Calculated properties

crystal, case, method, remark, result
interstitial O atom in the vicinity of the a-HfO2/a-InGaZnO4 interface, "3.8 Å into the amorphous HfO2 from interface 1, bonded to 3 Hf at charge +2, bonded to 1 Ga + 2 Hf + 1 In at charge -2, Fermi level at the VBM of amorphous InGaZnO4, against O2 molecules", HSE06 hybrid DFT, one site in one model; the defect moves or rebonds away from this site; not checked against measurements, formation energy (charge +1) -0.46 eV; formation energy (charge 0) 0.65 eV; formation energy (charge -1) 3.61 eV
aluminum nitride (AlN), "nearest-neighbor Ga_Al–Y_Al pair, charge 0, atom: Ga with 4 N at 1.93 to 1.95 Å, part of the defect", HSE06 ΔSCF on r²SCAN geometries, "such values missed their lab check, which had only other elements", core-level Ga 2p binding-energy shift (relative to Ga on Al's site at charge 0) -0.01 eV
reaction Mo(C6H6)2(g) → Mo(s) + C6H6(g) + 3 C2H2(g), -, ωB97M(2) with measured sublimation enthalpies, the same calculation in ωB97M-V missed its lab check, reaction enthalpy at 298 K 5.15 eV
"reaction intermediate of B(CH2CH3)(CH3)2 + Zn(C2H5)2 → B(CH2CH3)2(CH3) + Zn(C2H5)(CH3) (ligand exchange, gas phase)", "singlet, with both the old and the new bonds", ωB97X-D3(BJ), -, B-C distance (bond that the reaction breaks) 1.72 Å; B-C Mayer bond order (bond that the reaction breaks) 0.97; Zn-C distance (bond that the reaction breaks) 2.33 Å; Zn-C Mayer bond order (bond that the reaction breaks) 0.21; B-C distance (bond that the reaction forms) 1.70 Å; B-C Mayer bond order (bond that the reaction forms) 0.92